Q: What does DFT-PBEsol give for Hf grain-boundary diffusion in the (10-12)[1-210] symmetric tilt GB of HCP Ru (remark: the same calculation in r2SCAN missed its lab check)?
A: The segregation energy relative to the most stable site in bulk Ru (negative = favourable) is -0.93 eV.